Simulation summary

Calculations on Al1 B3 Ga2 N6 (R3, rhombohedral) with HSE06@PBE yield a computed minimum direct energy gap of 3.530 eV.